Crystal	Symmetry	Case	Method	Remark	E_surf [J/m^2]
(0001)-oriented trigonal Ag1 Pt2 surface	P-3m1	14.0 Å film	DFT (PBEsol)	-	1.38
(11-20)-oriented hexagonal Pd1 Sn1 surface	P6₃/mmc	8.1 Å film	DFT (r2SCAN)	-	1.10
(1 0 0)-oriented orthorhombic Ge1 Ni4 Si1 surface	Pmn2₁	7.5 Å film	DFT (LDA)	doubtful: it includes the strain energy of another functional's geometry	2.32
La2NiCuGe2	P-6m2	(11-20) surface, 8.3 Å film	SevenNet-l3i5 (machine-learned potential)	-	1.12
(1 0 0)-oriented orthorhombic Br1 Cs2 I3 Sn1 surface	Immm	5.8 Å film	PET-OMat-S (machine-learned potential)	-	0.05
(0 1 0)-oriented triclinic Cu1 La8 Sn2 surface	P-1	6.4 Å film	HSE03	doubtful: it includes the strain energy of another functional's geometry	0.81
(1 1 1)-oriented cubic Hf6 N1 Zr2 surface	Fm-3m	10.3 Å film	MACE-MPA-0 (machine-learned potential)	-	1.53
(1 0 1)-oriented tetragonal In1 Sb1 surface	P4₂/mnm	12.0 Å film	DFT (LDA)	doubtful: it includes the strain energy of another functional's geometry	0.46
(1 1 0)-oriented tetragonal Hf1 Ru4 Zr5 surface	P4/mmm	9.1 Å film	optB88-vdW	doubtful: it includes the strain energy of another functional's geometry	2.06
(1 1 0)-oriented cubic Bi1 La1 Ni1 surface	F-43m	4.7 Å film	rMS-RPBEl	doubtful: it includes the strain energy of another functional's geometry	0.77
(10-10)-oriented hexagonal Mo1 Ni5 surface	P-62m	7.5 Å film	DFT (r2SCAN)	-	2.66
(1 0 1)-oriented tetragonal Co5 Si1 surface	P4/mmm	7.4 Å film	PET-OMat-S (machine-learned potential)	-	2.29